DFT results

We ran r2SCAN+rVV10 on P63/mcm Hf5Ge3(0001) on top of R-3m Bi2Te3(0001) (remark: this method failed a lab check: work of separation) and found that its interface separation energy is 2.56 J/m^2.
We ran r2SCAN+rVV10 on Imma Zn2SnO4(010) [spinel (110)] on top of F-43m HoNiSb(110), fit 3 and found that its interface separation energy is 2.90 J/m^2, its d_min (film–substrate) is 2.06 Å and its interface dipole (ID) is 0.745 eV.
We ran r2SCAN+rVV10 on R-3m SrSn2As2(0001) on top of I4/mmm Ba2ZrO4(001) (remark: this method failed a lab check: work of separation) and found that its interface separation energy is 0.305 J/m^2.
When Pm-3m KMnF3(100) on top of F-43m InP(100) is calculated with r2SCAN+rVV10, the interface separation energy is 0.818 J/m^2, the d_min (film–substrate) is 2.22 Å and the interface dipole (ID) is -0.531 eV.
We ran r2SCAN+rVV10 on I-42d ZnCN2(110) on top of Fd-3m Si(100), fit 2 and found that its interface separation energy is 1.16 J/m^2, its d_min (film–substrate) is 1.85 Å and its interface dipole (ID) is -0.453 eV.
When Cmc21 WP2(010) on top of P-3m1 BaMg2P2(10-11), fit 2 is calculated with r2SCAN+rVV10 (remark: this method failed a lab check: work of separation), the interface separation energy is 0.696 J/m^2.
We ran r2SCAN+rVV10 on Fm-3m Pt(111) on P63/mmc Tl(0001), fit 3 and found that its interface separation energy is 2.45 J/m^2, its d_min (film–substrate) is 2.73 Å and its contact potential difference Φ(Pt) − Φ(Tl) is 2.15 eV.
We ran r2SCAN+rVV10 on Fm-3m NdSe(100) on top of Fm-3m TaN(100) and found that its interface separation energy is 1.17 J/m^2, its d_min (film–substrate) is 2.54 Å and its contact potential difference Φ(NdSe) − Φ(TaN) is -0.572 eV.
We ran r2SCAN+rVV10 on Fm-3m Cu(111) on top of P63/mmc Mg(0001) and found that its interface separation energy is 2.38 J/m^2, its d_min (film–substrate) is 2.48 Å and its contact potential difference Φ(Cu) − Φ(Mg) is 1.11 eV.
When P-4m2 Ga2AsP(100) [zincblende (110)] on P-3m1 BaMg2As2(0001) is calculated with r2SCAN+rVV10, the interface separation energy is 0.888 J/m^2, the d_min (film–substrate) is 2.45 Å and the interface dipole (ID) is 1.40 eV.
We ran r2SCAN+rVV10 on Pm-3m PdCu3(100) on top of R-3m MgCN2(01-12) (remark: this method failed a lab check: work of separation) and found that its interface separation energy is 0.792 J/m^2.
When P-3m1 Ac2O3(0001) on top of Fd-3m Ge(111) is calculated with r2SCAN+rVV10, the interface separation energy is 0.539 J/m^2, the d_min (film–substrate) is 3.30 Å and the interface dipole (ID) is -0.251 eV.
When P63/mmc MoSe2(0001) on I-42m Cu2CdGeTe4(110) is calculated with r2SCAN+rVV10, the interface separation energy is 0.238 J/m^2, the d_min (film–substrate) is 2.44 Å and the interface dipole (ID) is -0.431 eV.
We ran r2SCAN+rVV10 on R-3m NaRhO2(0001) on top of F-43m GaAs(110) and found that its interface separation energy is 0.553 J/m^2, its d_min (film–substrate) is 2.84 Å and its interface dipole (ID) is -2.12 eV.
We ran r2SCAN+rVV10 on P63/mmc Hf(0001) on R-3m Ba3V2O8(0001) (remark: this method failed a lab check: work of separation) and found that its interface separation energy is 1.15 J/m^2.
We ran r2SCAN+rVV10 on P63/mmc Mg(0001) on 4H SiC(0001)A (remark: this method failed a lab check: work of separation) and found that its interface separation energy is 2.65 J/m^2.
When Fm-3m Co(110) on top of R3m GeTe(11-20) is calculated with r2SCAN+rVV10 (remark: this method failed a lab check: work of separation), the interface separation energy is 2.56 J/m^2.
When Fm-3m NbN(100) on top of F-43m SiC(110), fit 2 is calculated with r2SCAN+rVV10 (remark: this method failed a lab check: work of separation), the interface separation energy is 2.48 J/m^2.
We ran r2SCAN+rVV10 on P-6m2 LiPd(0001) on top of P3112 V6C5(0001) and found that its interface separation energy is 3.57 J/m^2, its d_min (film–substrate) is 1.96 Å and its contact potential difference Φ(LiPd) − Φ(V6C5) is -0.204 eV.
We ran r2SCAN+rVV10 on Fd-3m LaPt2(100) on top of I41/amd TiO2(112) (remark: this method failed a lab check: work of separation) and found that its interface separation energy is 1.72 J/m^2.
When Fm-3m Ag(111) on R-3m MgAl2Se4(0001) is calculated with r2SCAN+rVV10 (remark: this method failed a lab check: work of separation), the interface separation energy is 0.414 J/m^2.
When P-3c1 Mg4Ta2O9(0001) on top of P63mc MgTe(10-10) is calculated with r2SCAN+rVV10, the interface separation energy is 1.07 J/m^2, the d_min (film–substrate) is 2.06 Å and the interface dipole (ID) is -3.23 eV.
We ran r2SCAN+rVV10 on Fm-3m VN(100) on Cmcm ZrSi2(010) and found that its interface separation energy is 2.40 J/m^2 and its d_min (film–substrate) is 2.17 Å.
We ran r2SCAN+rVV10 on Im-3m K(110) on top of Im-3m Ta(110) and found that its interface separation energy is 1.09 J/m^2, its d_min (film–substrate) is 3.34 Å and its contact potential difference Φ(K) − Φ(Ta) is -2.55 eV.
We ran r2SCAN+rVV10 on P63/mmc Zr3Al3C5(0001) on top of Fm-3m CrN(100) (remark: this method failed a lab check: work of separation) and found that its interface separation energy is 2.72 J/m^2.
We ran r2SCAN+rVV10 on I41/amd MoB(001) on Im-3m W(100), fit 3 and found that its interface separation energy is 5.82 J/m^2, its d_min (film–substrate) is 2.18 Å and its contact potential difference Φ(MoB) − Φ(W) is 0.341 eV.
We ran r2SCAN+rVV10 on Nb(110) on BeAl2O4(100) (olivine structure) (remark: this method failed a lab check: a work of adhesion's change between two substrates) and found that its work of interfacial separation per unit area is 1.99 J/m^2, its metal–substrate work of adhesion W_a (not exceeding 2σ_metal) is 1.99 J/m^2 and its wetting angle θ is 101 degrees.
When I4/mmm Bi2O2Se(101) on top of Pmn21 AgCu2PS4(010) is calculated with r2SCAN+rVV10, the interface separation energy is 0.429 J/m^2, the d_min (film–substrate) is 2.04 Å and the interface dipole (ID) is -0.900 eV.
When R-3m SrCN2(01-12) on top of Pnma Sr2Sn(100) is calculated with r2SCAN+rVV10, the interface separation energy is 0.722 J/m^2, the d_min (film–substrate) is 2.53 Å and the interface dipole (ID) is -0.576 eV.
We ran r2SCAN+rVV10 on Pnma CuSbS2(001) on I-42m Zr3GeO8(101) and found that its interface separation energy is 0.916 J/m^2, its d_min (film–substrate) is 2.25 Å and its interface dipole (ID) is 0.458 eV.
We ran r2SCAN+rVV10 on Fm-3m Ag(111) on top of P-62m Pd2Si(11-21) and found that its interface separation energy is 2.36 J/m^2, its d_min (film–substrate) is 2.55 Å and its contact potential difference Φ(Ag) − Φ(Pd2Si) is -0.421 eV.
We ran r2SCAN+rVV10 on F-43m ZnS(100) on top of Fd-3m MgIn2S4(100) and found that its interface separation energy is 1.74 J/m^2, its d_min (film–substrate) is 2.33 Å and its interface dipole (ID) is 0.661 eV.